Computed values

amorphous Te-As (14 at.% As, balance Te); r²SCAN+rVV10 (remark: a learned potential made the glass); CN_avg: 2.347; formation energy: 0.123 eV/atom